Computed values

According to PET-OMat-S (machine-learned potential), IrNi2 (space group P-6m2) has a Hill shear modulus of 89.83 GPa, a modulus of elasticity (Hill average) of 238.9 GPa, an elastic stiffness c11 of 391.7 GPa, an elastic stiffness c12 of 180.2 GPa, an elastic stiffness c13 of 151.4 GPa and an elastic stiffness c33 of 358.8 GPa.
According to AM05, Mg2Zn2SeTe3 (space group R3m) (-2% uniaxial strain along [11-20]) has a calculated E_gap of 1.6 eV.
According to Hartree-Fock+SOC, CdHgZn2S4 (space group P-42m) (+1.8% shear strain between [110] and [001]) has a frequency of the lowest Γ-point optical mode (negative values denote imaginary frequencies) of 50.71 cm⁻¹.
At the LDA level, GaCuMg2Se4 (space group I-42m) shows a reciprocal of the direction-averaged inverse hole effective mass of 0.377 m0.
At the PBEsol level, Al4N2PAs (space group I-42m) shows an electronic DOS in a window of about ±0.2 eV centered on the Fermi energy of 0.188 states/eV per atom.
At the r2SCAN level, SrBa2O3 (space group Cmcm) (at 3 GPa) shows a distance from O to its farthest first-shell neighbor of 2.770 angstrom and a relative volume change of -3.505 %.
At the r2SCAN level, EuGe2-type BaSi2 (-2.4% uniaxial strain along [11-20], other dimensions held) shows an intrinsic resistivity at 300 K of 30 uOhm cm.
At the MN12-SX level, BiAlCl6 (space group P312) shows a calculated E_g^dir of 4.734 eV.